First-principles data

rSCAN predicts that InTaF6 (space group R-3m) (remark: doubtful: it includes the strain energy of another functional's geometry) has a formation energy per atom of -3.1 eV per atom.

HSE gives Rh2IrSb (space group I4/mmm) a formation energy per atom of -0.2 eV per atom.

OFR2 gives PbPdHf (space group F-43m) a formation energy per atom of -0.5 eV per atom.

r²SCAN predicts that ZnInGaTe4 (space group I-4) has a formation energy per atom of -0.5 eV per atom.

HSE gives TiMo2SiC4 (space group P3m1) (remark: doubtful: it includes the strain energy of another functional's geometry) a formation energy per atom of 0.2 eV per atom.

r2SCAN+D3(BJ)-ATM+SOC gives Al2In3P3Sb2 (space group R3m) (remark: doubtful: it includes the strain energy of another functional's geometry) a formation energy per atom of -0.3 eV per atom.

PET-OMat-S (machine-learned potential) predicts that Ba3CaZn4Ge4 (space group C2/m) has a formation energy per atom of -0.5 eV per atom.

SevenNet-l3i5 (machine-learned potential) predicts that TiVCN (space group I4_1md) has a formation energy per atom of -1.1 eV per atom.

LDA predicts that SbAsV2O8 (space group P2) has a formation energy per atom of -2.0 eV per atom.

r²SCAN predicts that Ti3N4 (space group R-3m) (remark: doubtful) has a formation energy per atom of -1.5 eV per atom.

LDA gives rhombohedral aluminum carbide a formation energy per atom of -0.1 eV per atom. Measurements on it find a formation enthalpy of -51.6 kcal/mol (298 K).

MACE-MPA-0+D3(BJ) (machine-learned potential) gives K2RbOCl (space group P4/mbm) a formation energy per atom of -1.6 eV per atom.

rVV10 gives Hf3AuAl3Si2 (space group P-62m) a formation energy per atom of -0.4 eV per atom.

GGA-PBEsol gives Ga6InSb5As2 (space group R3m) a formation energy per atom of -0.1 eV per atom.

HSE predicts that SnGa3Ba (space group I4mm) has a formation energy per atom of -0.4 eV per atom.

r2SCAN+D3(BJ) gives K2PbSeTe (space group P21/m) (remark: doubtful: it includes the strain energy of another functional's geometry) a formation energy per atom of -1.0 eV per atom.